Calculations on the recoil ejection of WCl from the surface of Cl-modified W(110) (3.5 Cl nm⁻² added to the bare surface) (WCl kicked as a unit along the outward surface normal, shared ligands included, bound by 10 W-W and 2 Cl-W bonds, W 1.91 Å below the topmost atom, 0.85 nm² supercell, T = 0 K, one 12.74 eV recoil trajectory) with r²SCAN molecular dynamics yield a restoring force on the WCl group at t = 159.84 fs of 1.67 eV/Å, a restoring force on the WCl group at t = 208.24 fs of 0.84 eV/Å and a restoring force on the WCl group at t = 261.83 fs of 0.29 eV/Å.